When YPS4 (space group P-1) is calculated with r²SCAN+rVV10, the elastic constant C24 is -0.9 GPa, the elastic constant C25 is 0.1 GPa, the elastic constant C26 is -3.5 GPa, the elastic constant C34 is 2.0 GPa, the elastic constant C35 is 0.1 GPa and the elastic constant C36 is 0.2 GPa.
We ran r2SCAN on orthorhombic ScCuSi (space group Pnma) and found that its elastic constant C44 is 96.3 GPa, its elastic constant C55 is 67.4 GPa and its elastic constant C66 is 72.5 GPa.
We ran r2SCAN on orthorhombic YSc2Rh (space group Pnma) and found that its elastic constant C11 is 106 GPa, its elastic constant C12 is 61.7 GPa, its elastic constant C13 is 59.5 GPa, its elastic constant C22 is 83.2 GPa, its elastic constant C23 is 52.2 GPa and its elastic constant C33 is 105 GPa.
We ran r2SCAN on SrB2TeO6 (space group R-3) and found that its elastic constant C11 is 202 GPa, its elastic constant C12 is 84.3 GPa, its elastic constant C13 is 78.2 GPa, its elastic constant C33 is 114 GPa, its elastic constant C44 is 39.0 GPa and its elastic constant C14 is 19.5 GPa.
We ran r2SCAN on monoclinic CrTi2Se4 (space group C2/m) and found that its elastic constant C44 is 46.3 GPa, its elastic constant C55 is 42.9 GPa, its elastic constant C66 is 32.3 GPa, its elastic constant C15 is -6.5 GPa, its elastic constant C25 is 0.9 GPa and its elastic constant C35 is 1.7 GPa.
When Sc2Pd3Zn4 (space group C2/m) is calculated with r2SCAN, the elastic constant C11 is 168 GPa, the elastic constant C12 is 111 GPa, the elastic constant C13 is 78.9 GPa, the elastic constant C22 is 154 GPa, the elastic constant C23 is 103 GPa and the elastic constant C33 is 175 GPa.
When monoclinic Sc6CS2 (space group P21/c) is calculated with r2SCAN, the elastic constant C46 is 1.2 GPa.
When tetragonal SrRhIrSi2 (space group I-4m2) is calculated with r2SCAN, the elastic constant C11 is 263 GPa, the elastic constant C12 is 102 GPa, the elastic constant C13 is 54.1 GPa, the elastic constant C33 is 103 GPa, the elastic constant C44 is 86.4 GPa and the elastic constant C66 is 125 GPa.
We ran r²SCAN+rVV10 on tetragonal Ba2Ca2Bi2O (space group I4/mmm) and found that its elastic constant C11 is 80.5 GPa, its elastic constant C12 is 33.7 GPa, its elastic constant C13 is 19.8 GPa, its elastic constant C33 is 74.6 GPa, its elastic constant C44 is 19.9 GPa and its elastic constant C66 is 54.1 GPa.
We ran r²SCAN+rVV10 on monoclinic MnSnSe3 (space group P21/m) and found that its elastic constant C46 is -3.3 GPa.
When triclinic BaCuP2O7 (space group P-1) is calculated with r2SCAN, the elastic constant C45 is -4.2 GPa, the elastic constant C46 is 0.2 GPa and the elastic constant C56 is 4.8 GPa.
We ran r2SCAN on tetragonal Pt9In2Sb (space group P4/mmm) and found that its elastic constant C11 is 286 GPa, its elastic constant C12 is 184 GPa, its elastic constant C13 is 183 GPa, its elastic constant C33 is 284 GPa, its elastic constant C44 is 76.2 GPa and its elastic constant C66 is 72.5 GPa.
We ran r2SCAN on Gd2Ge2O7 (space group P-1) and found that its elastic constant C45 is 3.6 GPa, its elastic constant C46 is 6.9 GPa and its elastic constant C56 is -4.4 GPa.
When Cu2InTe3 (space group Cc) is calculated with r²SCAN+rVV10, the elastic constant C46 is -5.8 GPa.
We ran r2SCAN on rhombohedral Ca4Ag2AuZn (space group R-3m) and found that its elastic constant C11 is 63.9 GPa, its elastic constant C12 is 33.4 GPa, its elastic constant C13 is 32.2 GPa, its elastic constant C33 is 66.5 GPa, its elastic constant C44 is 14.9 GPa and its elastic constant C14 is -0.9 GPa.
When YZr5N4 (space group C2/m) is calculated with r2SCAN, the elastic constant C44 is 96.0 GPa, the elastic constant C55 is 85.9 GPa, the elastic constant C66 is 116 GPa, the elastic constant C15 is -10.8 GPa, the elastic constant C25 is 3.8 GPa and the elastic constant C35 is 10.8 GPa.